| formula | symmetry | system | theory | remark | result |
|---|---|---|---|---|---|
| trigonal Ba3HfSn2O9 | No. 164 | In on the Sn site, 1 in 6 | PBEsol | doubtful | total spin moment ms of the cell 0.983 μB |
| cubic Sc2Ir6B | No. 225 | - | optB88-vdW | - | density of electronic states g(E) within roughly 0.4 eV on either side of the Fermi level 0.495 states/eV per atom |
| Hf4VS8Se2 | Cm | sheet, 2 layers | r2SCAN+D3(BJ) | - | maximum site-projected spin moment 1.115 μB |
| monoclinic Sr3Pd2As3 | No. 11 | neutral missing Sr atom (9-fold site), 32-atom cell, from the pure elements | optB88-vdW | doubtful: it includes the strain energy of another functional's geometry | E_f 3.47 eV |
| orthorhombic KHS | No. 26 | - | HSE06 | - | theoretical width of the largest electronic gap close to EF 4.115 eV; theoretical electronic gap between occupied and empty levels 4.115 eV |
| monoclinic ZrTiN | No. 12 | neutral N self-interstitial, 36-atom cell | LDA | - | density of electronic states g(E) within roughly 0.4 eV on either side of the Fermi level 0.664 states/eV per atom |
| tetragonal Al | No. 139 | substitutional Au, 1 in 36 | PBEsol | - | density of electronic states g(E) within roughly 0.4 eV on either side of the Fermi level 0.391 states/eV per atom |
| Cu3Au-type VPt3 | - | Ni on the Pt site, 1 in 24 | PBEsol+DMFT | - | largest persistent d-electron local moment in the paramagnet 1.433 μB; largest instantaneous d-electron local moment 2.248 μB |
| orthorhombic EuNiSi2 | No. 63 | Ca on the Eu site, 1 in 8 | PBEsol | not the ground state | ΔE_sub 0.54 eV |
| monoclinic ordered PtS1.5Se0.5 | No. 11 | 2D sheet, 1 layer | sX-LDA | - | theoretical Eg^dir 1.895 eV |
| TaRu3 | - | thin film exposing the (0001) face, about 9 Å thick | LDA | - | vacuum work function 4.90 eV |
| monoclinic ordered ZnZr0.5Ti1.5O5 | No. 8 | - | BLYP | - | reciprocal of the direction-averaged inverse hole effective mass 2.977 m_e |
| hexagonal Zr6CuTe2 | No. 189 | (10-10) surface, 13.1 Å film | r2SCAN+SOC | - | vacuum work function 3.59 eV |
| rhombohedral RbAu3Si | No. 160 | (11-20) surface, 10.2 Å film | PBEsol | - | theoretical electronic band gap 0.00 eV |
| monoclinic Li5ZnCu | No. 5 | - | r²SCAN | doubtful: the k-mesh, or the interpolation on it, may be too coarse | avg. NN distance rNN 2.589 Å |
| rhombohedral In3Sn3Se8 | No. 166 | neutral missing In atom (6-fold site), 28-atom cell, from the pure elements | r2SCAN+D3(BJ) | doubtful: it includes the strain energy of another functional's geometry | E_f 1.78 eV |
| monoclinic ordered W0.5Mo0.5SSe | No. 10 | 2D sheet, 1 layer | vdW-DF2 | doubtful | conduction band minimum below the vacuum level 4.42 eV |
| tetragonal Ta2MnFe | No. 123 | (110) surface, 6.4 Å film | MACE-MPA-0 (machine-learned potential) | - | surface energy 2.35 J m⁻² |
| monoclinic ordered SrNa2Se1.5S0.5 | No. 8 | - | PBEsol | - | volume 26.4 A^3/atom |
| tetragonal Ti2NbPd | No. 123 | neutral Nb on the Ti site, 32-atom cell | PBEsol | - | density of electronic states g(E) within roughly 0.4 eV on either side of the Fermi level 0.942 states/eV per atom |
| tetragonal ZrNiGe | No. 129 | Bi on the Ge site, 1 in 8 | LDA | doubtful: it includes the strain energy of another functional's geometry | ΔE_sub 1.71 eV |
| rhombohedral Y3Sc2In2N7 | No. 160 | neutral H interstitial defect, 42-atom cell | PBEsol | doubtful | total spin moment ms of the cell 0.352 μB; maximum site-projected spin moment 0.024 μB |
| monoclinic ordered Ga0.75Al0.25N | No. 8 | (010) surface, 7.9 Å film | r²SCAN | - | surface energy 2.11 J m⁻² |
| Heusler ThAu2In | - | (110) surface, 12.5 Å film | PET-OMat-S (machine-learned potential) | - | surface energy 0.92 J m⁻² |
| hexagonal IrCo2Ni | No. 187 | (11-20) surface, 5.2 Å film | r²SCAN | - | surface energy 2.54 J m⁻² |
| orthorhombic Zr2NbTi3Ge2Si | No. 38 | - | PBEsol | - | density of electronic states g(E) within roughly 0.4 eV on either side of the Fermi level 0.503 states/eV per atom; energy relative to the composition-weighted average of Zr3Ti3Ge2Si and Nb3Ti3Ge2Si in their P-62m forms -9.252 meV/atom |
| monoclinic TaNbO5 | No. 10 | Cl on the O site (site 4 of 6), 1 in 20 | HSE06 | - | theoretical width of the largest electronic gap close to EF 2.093 eV; theoretical electronic gap between occupied and empty levels 0.989 eV; total spin moment ms of the cell 1 μB; maximum site-projected spin moment 0.279 μB |
| hexagonal Pd6Ge2Sb | No. 189 | (10-10) surface, 12.3 Å film | HSE03 | doubtful: it includes the strain energy of another functional's geometry | surface energy 1.25 J m⁻² |
| Ba2AuP | I4/mmm | - | r²SCAN | - | cell length a 5.570 Å; c lattice constant 7.875 Å; ρ 6.832 g cm⁻³; avg. NN distance rNN 3.410 Å; average distance from P to its 8 nearest neighbors 3.410 Å |
| RhCu4Zn5 | P4/mmm | (110) surface, 8.3 Å film | BEEF-vdW | doubtful: it includes the strain energy of another functional's geometry | surface energy 1.09 J m⁻² |
| MnFeAl2 | I-4m2 | neutral Fe-on-Mn antisite, 36-atom cell, from the pure elements | r2SCAN+rVV10 | doubtful: it includes the strain energy of another functional's geometry | E_f 0.16 eV |
| orthorhombic Pd3Se2 | No. 63 | Cl on the Se site (8-fold site), 1 in 12 | TM | doubtful: it includes the strain energy of another functional's geometry | ΔE_sub 0.42 eV |